Computed values

At the r2SCAN+D3(BJ)-ATM level, Hg substituting for Au (site 2 of 3) in Au5Cu6Zn (Immm) (1 in 15) shows a substitution energy E_sub of 0.5 eV.
At the r2SCAN+rVV10+SOC level, Cl_Se (site 2 of 3) in Y6AsSe5 (#12) (1/15 substitution) (remark: doubtful: it includes the strain energy of another functional's geometry) shows a substitution energy E_sub of 1.2 eV.
According to r2SCAN+D3(BJ), B_Si (site 3 of 4) in SiO2 (#14) (1/16 substitution) (remark: doubtful: it includes the strain energy of another functional's geometry) has a substitution energy E_sub of 4.7 eV.
At the hybrid DFT (HSE06) level, W substituting for Mo in SnMoO4 (I41md) (1 in 4) (remark: not the ground state; doubtful: it includes the strain energy of another functional's geometry) shows a substitution energy E_sub of 0.0 eV.